Compound	Space group	Case	Method	Remark	Result
bare ZnO(10-10) in the wurtzite structure	-	ordered monolayer of the carboxylic acid C7HF5O2 (R-COOH → RCOO* + H*, R = pentafluorophenyl, H* on a surface anion), Γ = 2.39 molecules nm⁻², 2/cell	BEEF-vdW on rev-vdW-DF2 geometries	not checked against measurements	energy of reaction per attached molecule starting from the unfunctionalised substrate and the gas (negative if downhill) -2.51 eV
amorphous SiO2 with 4.1 OH per nm²	-	band of the Si-O stretch of OH bonded to Si (mixed with the Si-O stretch of O bonded to Hf and Si; one mode per cell) at the reacting site before the step O-H* + (O)2HfCl2* → (O)3HfCl* + HCl (earlier: HfCl4 binds at O-H and loses Cl as HCl, then the grafted group loses Cl as HCl to another O-H), 1.5 nm² cell	GGA-PBEsol	not checked against measurements; one small patch, and a learned potential made the glass; rough, from few k-points	IR band intensity per simulation cell (sum over both field directions parallel to the surface) 600 km/mol
neutral Si–N hydrolysis of Si(OH)3-NHSiH3 (Si3N4 cluster model) in water	-	associative mechanism, in pure water, 6 extra water molecules treated explicitly	ωB97M-V/SMD//B3LYP-D4	this method missed its lab check	relative Gibbs energy of the pre-reactive complex (25 °C, separated reactants as zero) 10.6 kJ mol⁻¹; free energy of the Si–O bond-forming transition state TS1 relative to the isolated reactants at 25 °C 68.2 kJ mol⁻¹; Gibbs energy of the addition intermediate at 25 °C measured from the isolated reactants 67.3 kJ mol⁻¹; relative free energy of TS2 at 25 °C (Si-N cleavage, separated reactants taken as zero) 71.1 kJ mol⁻¹; ΔGPC relative to isolated reactants (T = 25 °C) -18.3 kJ mol⁻¹
(-111)-oriented monoclinic ZrO2 after surface hydroxylation (4.5 × 10¹⁴ OH/cm² in bridging sites)	-	C atom (bonded to 2 H and 2 C) of intact adsorbed Si(nPr)Cl3, 0.75 nm⁻² coverage	r²SCAN on r²SCAN+rVV10 geometries	partly dissociated, with a bond stretched by over 18%; at best metastable, as a reacted form is lower; a bond of the surface opens	ground-state Bader charge of C 0.09 e; q_Bader(C) with the core hole (hole charge included) -1.07 e; extra electrons in the adsorbate's Bader volumes with the core hole relative to the ground state (overestimate of charge transfer) 0.13
HfSiO4	No. 141	(P_Si–N_O) defect complex, charge state +1, Cs symmetry	r2SCAN meta-GGA	-	average distance between the defect P atom and 3 neighboring O atoms 1.538 Å; length of the defect's N-P bond 1.626 Å; net μ_spin 1 Bohr magnetons
diamond cubic Si	Fd-3m	Au on Si's site next to interstitial F, in its lowest form at each charge	r2SCAN meta-GGA	-	relaxation volume in charge state -1 with the Fermi level at the valence band maximum 15.6 Å3; relaxation volume for q = -1, EF at the CBM 18.4 Å3; lowest (most negative or least positive) strain derivative of the formation energy among defect orientations, (001) biaxial tension, charge state -1, Fermi level at the valence band maximum -123 meV/%; max. slope of formation energy vs. (001) biaxial tensile strain across orientational variants of the defect, q = -1, EF = VBM -118 meV/%; minimum ∂E_form/∂ε over orientations, uniaxial tension along [110] with lateral relaxation, charge state -1, Fermi level at Ev -122 meV/%; max. dE_f/dε over orientations (uniaxial stress ∥ [110], tensile ε > 0, q = -1, EF = E_VBM) 11 meV/%
Y/Ta-codoped Hf0.5Zr0.5O2 in the antipolar Pbca phase, 6.25 cation% Y and 6.25 cation% Ta	-	polar-phase (001) in-plane lattice, ε∥ = -2%, this phase in its lowest-energy epitaxial orientation, single quasirandom Hf14Zr14Y2Ta2O64 supercell	HSE06 on r²SCAN+rVV10 geometries	not checked against measurements	energy above the polar Pca2_1 film -43.2 meV per formula unit
amorphous phase of In-Ga-Zn-O with 1:4:1 cation stoichiometry	-	Ga atom (bonded to 4 O at 1.81 to 1.92 Å), pristine structure from quench run 6	HSE06 on r²SCAN geometries	such values missed their lab check; a learned potential made the glass; the sign means little, as η is near 1	⁷¹Ga C_Q -17.9 MHz